Computed values

Task: estimate the r2SCAN+rVV10 result for an unsupported 6-cation-layer slab model of the (100) surface of cubic fluorite CeO2 (Fm-3m) (1 O removed per 29 Å² of each surface, with 2 F added in place of each) (remark: not checked against measurements).
Answer: effective coordination number in cation layer 1 (counted from the surface, mean of both faces) 6.5, effective coordination number in cation layer 2 (counted from the surface, mean of both faces) 7.8 and effective coordination number in cation layer 3 (counted from the surface, mean of both faces) 8.0

Q: What does r2SCAN+rVV10 give for an isolated slab of 6 cation layers cleaved from bulk rutile GeO2 (P42/mnm) along the (101) plane (p(2×1), 1 × (3 O → 2 N) per face per 46 Å² cell) (remark: not checked against measurements)?
A: The effective coordination number in cation layer 1 (counted from the surface, mean of both faces) is 4.2, the effective coordination number in cation layer 2 (counted from the surface, mean of both faces) is 5.6 and the effective coordination number in cation layer 3 (counted from the surface, mean of both faces) is 6.0.